Computed values

Formula; Space group; Case; Functional; Remark; Result
HfGeO4; P21/c; -; PBEsol; -; m_h* (harmonic average over directions) 1.804 mₑ
yttrium silicide YSi2; -; (110) slab, ≈8-Å-thick layer; HSE06; -; N(E) within ~0.2 eV of E_F 0.367 states/eV per atom
intermetallic Ni3Sn4; R-3m, no. 166; (0001)-oriented surface, film thickness 8.7 Å; r2SCAN; -; "average distance from each atom to its closest neighbor 2.540 Å; distance between the top and bottom atomic planes of the slab 6.773 Å; shortest nearest-neighbor distance 2.456 Å"
TaIr3; R-3m; (0001) surface, 17.8 Å film; LDA; -; N(E) within ~0.2 eV of E_F 0.579 states/eV per atom
intermetallic Fe2Pt2Pd5; C2/m, no. 12; (100)-oriented surface, film thickness 8.2 Å; HISS; -; workfunction 4.59 eV
Gd2B3C2; Cmmm, no. 65; (010)-oriented surface, film thickness 6.8 Å; r2SCAN; doubtful: it includes the strain energy of another functional's geometry; surface energy 3.27 J/m²
molybdenum ruthenium cobalt silicide Mo3RuCo2Si3; P3m1, no. 156; (11-20)-oriented surface, film thickness 3.9 Å; PBEsol; -; calculated bandgap energy 0.00 eV
barium bismuth oxide Ba5Bi2O2; C2/m, no. 12; -; r2SCAN; -; average volume per atom 35.1 A^3/atom